Formula & Space group & System & Method & Remark & Result \\
\hline
KZrSnF₇ & Pmna & 119Sn Mössbauer spectrum & DFT-r2SCAN & - & Sn isomer shift δ (vs. CaSnO₃ or SnO₂) 3.61 mm/s; QS(Sn) 1.68 mm/s; EFG Vzz (Sn) -20.1 ×10²¹ V/m²; EFG asymmetry (Sn) 0.18 \\
BaLaRh2N2 & P-4m2 & - & DFT-r2SCAN & - & CIE 1976 lightness 73; CIE a* -8; b* coordinate in CIELAB colour space 0.00; metric chroma C*ab 8 \\
ScHfAl₂ & Cmmm & - & DFT-r2SCAN & - & unscreened Drude plasma frequency ħω_p 4.19 eV; lowest principal unscreened plasma frequency 4.06 eV; lowest-energy plasmon 15.57 eV; localised surface plasmon Q factor (−ε1/ε2) for 633 nm light 0.04; solar absorptance of an opaque sample 43 %; visible transmittance T_vis at a film thickness of 10 nm 27 % \\
TlNiP₃O₉ & R3 & - & r2SCAN+U & - & closest P–O contact distance 1.49 Å; closest Ni–O contact distance 2.06 Å; closest Tl–O contact distance 2.82 Å \\
VCrGa & I4mm & - & DFT-r2SCAN & - & G-modulus 101 GPa; Young's modulus (Y) 237 GPa; Poisson's ratio ν 0.18; ρ_calc 6.93 g/cm^3; bulk modulus 122 GPa; universal elastic anisotropy (AU) 0.23 \\
C₁₅H₁₀F₂O & P-1 & - & r2SCAN+rVV10 & - & elastic modulus c24 0.7 GPa; elastic modulus c25 -2.0 GPa; elastic modulus c26 -1.1 GPa; elastic modulus c34 -3.6 GPa; elastic modulus c35 6.1 GPa; elastic modulus c36 -0.2 GPa \\
CaPbBi₂O₆ & R3 & - & DFT-r2SCAN & - & ΔE(VB1–VB2) 0.15 eV \\
RbKNaH3 & P21/m & - & DFT-r2SCAN & - & CBM effective mass 0.61 m0 \\
Ca3TeO6 & R-3 & - & DFT-r2SCAN & - & average Bader charge of Ca 1.61 e; average Bader charge of Te 3.44 e; average Bader charge of O -1.38 e \\
K2ZrGe2O7 & C2/c & - & DFT-r2SCAN & - & me* along a 0.44 m0; electron m* (∥ b) 0.49 m0; electron effective mass perpendicular to the ab plane 0.68 m0 \\
RbIBr₂ (rubidium dibromoiodide) & P6₃/mmc & - & r2SCAN+rVV10 & - & CBM effective mass 0.93 m0 \\
PoSe & P1 & - & r2SCAN+rVV10 & - & Po 6p orbital occupancy per atom 3.7; centre of gravity of the occupied Po 6p states with respect to the top of the valence band -3.04 eV; Se 4p orbital occupancy per atom 4.3; centre of gravity of the occupied Se 4p states with respect to the top of the valence band -3.21 eV \\
Ca₃Fe₂Ge₇ & Cmmm & - & DFT-r2SCAN & - & closest Fe–Ge contact distance 2.33 Å; closest Ca–Ge contact distance 3.02 Å \\
TiNi₁₅Sn₄ & P4/mmm & - & DFT-r2SCAN & - & theoretical bandgap energy 0.00 eV \\
C₁₁H₁₂ClNO₄S & P-1 & - & r2SCAN+rVV10 & - & DOS effective mass md* of the conduction band 5.7 m0; effective density of states in the conduction band at 300 K 3.4e+20 per cm³; energy difference between the first and second conduction bands 0.21 eV; m*_DOS,h 16 m0; effective DOS Nv (T = 300 K) 1.7e+21 per cm³; ΔE(VB1–VB2) 0.18 eV \\
Zr₂Zn₂GaAl & P-6m2 & - & DFT-r2SCAN & - & Zr-4d N(EF) per eV per Zr atom 0.79; Zn-3d N(EF) per eV per Zn atom 0.016; Ga-4s N(EF) per eV per Ga atom 0.006; Ga-4p N(EF) per eV per Ga atom 0.11; Al-3p N(EF) per eV per Al atom 0.14 \\
Sc₃MgRh₂ & P4/mmm & - & DFT-r2SCAN & - & Sc-3d N(EF) per eV per Sc atom 0.48; Rh-4d N(EF) per eV per Rh atom 0.41 \\
V₃SnC & Cmcm & - & DFT-r2SCAN & - & (ρλ)_max (worst transport axis) 74.3 ×10⁻¹⁶ Ω m² \\
KSb₄F₁₃ & I-4 & - & DFT-r2SCAN & - & bulk modulus 23 GPa \\
BaCoZnP & P4/nmm & - & r2SCAN+rVV10 & - & Ba-5d N(EF) per eV per Ba atom 0.56; Co-3d N(EF) per eV per Co atom 0.58; Zn-3d N(EF) per eV per Zn atom 0.006; P-3p N(EF) per eV per P atom 0.25 \\
La₃Ni₄Al₄ & I-43m & - & DFT-r2SCAN & - & theoretical bandgap energy 0.00 eV \\
Mg2Fe3O8 & C2/m & - & r2SCAN+U & - & net spin moment 0.15 μB per atom \\
Y₃RuPt₂In₂Sn & Amm2 & - & DFT-r2SCAN & metallic, and in good metals electrons carry most of the heat & bulk modulus divided by modulus of rigidity 2.58; longitudinal speed of sound 4.19 km s⁻¹; transverse speed of sound 2.12 km s⁻¹; average sound velocity 2.37 km s⁻¹; Debye temperature θD 254 K; κph,min 0.61 W/(m·K) \\
La₂HgO₂S₂ & P4₂/nmc & - & DFT-r2SCAN & - & magnitude of the O quadrupole coupling constant 0.446 MHz; O NQR frequency ν_NQR (highest line) 0.131 MHz; EFG Vzz (S) -9.90 ×10²¹ V/m²; EFG asymmetry (S) 0.52; magnitude of the S quadrupole coupling constant 16.6 MHz; S NQR frequency ν_NQR (highest line) 8.67 MHz \\
Bi₂CrPaO₆ & P1 & - & r2SCAN+U & - & V/N 16.8 Å^3/atom \\
Y₁₁Cu₄Al₉ & Cmmm & - & DFT-r2SCAN & - & Y-4d N(EF) per eV per Y atom 0.87; Cu-3d N(EF) per eV per Cu atom 0.11; Al-3p N(EF) per eV per Al atom 0.33 \\
MgMn3O7 & R-3 & - & r2SCAN+U & - & E above hull 33 meV/atom; ρ_calc 4.19 g/cm^3 \\
La₃CuAu₂ & Cmmm & - & DFT-r2SCAN & - & G-modulus 20.6 GPa; Young's modulus (Y) 55.9 GPa; Poisson's ratio ν 0.36; ρ_calc 9.27 g/cm^3; bulk modulus 65.0 GPa; universal elastic anisotropy (AU) 0.00 \\
Cs2Te2 & Pbam & - & r2SCAN+rVV10 & - & DOS effective mass md* of the conduction band 2.3 m0; effective density of states in the conduction band at 300 K 8.8e+19 per cm³; energy difference between the first and second conduction bands 0.05 eV; mh* 0.80 m0; m*_DOS,h 0.99 m0; effective DOS Nv (T = 300 K) 2.5e+19 per cm³ \\
Na₂BaPa₂O₇ & I4/mmm & - & DFT-r2SCAN & - & E above hull 7 meV/atom; crystal binding energy relative to isolated atoms 6.36 eV per atom; ρ_calc 6.39 g/cm^3; formation enthalpy with spin-orbit coupling -3.307 eV per atom \\
Ho₂Co₂Al & Immm & - & DFT-r2SCAN & - & bulk modulus 88 GPa \\
PbMgO₃ & R3c & - & DFT-r2SCAN & - & DOS effective mass md* of the conduction band 0.30 m0; effective density of states in the conduction band at 300 K 4.2e+18 per cm³; energy difference between the first and second conduction bands 2.73 eV; mh* 2.9 m0; m*_DOS,h 11 m0; effective DOS Nv (T = 300 K) 8.9e+20 per cm³ \\